formula, case, method, CQ(¹⁴N) [MHz], Voronoi atomic spin population ρ [electrons]
wurtzite aluminum nitride, "Be–Zn defect pair (Be_Al–Zn_Al), charge -1, spin 1/2, about Cs symmetry, nucleus: N with 1 Be at 1.81 Å, 2 Al at 1.90 Å and 1 Zn at 2.24 Å, with the most spin", r2SCAN on HSE06 geometries, 5.34, 0.596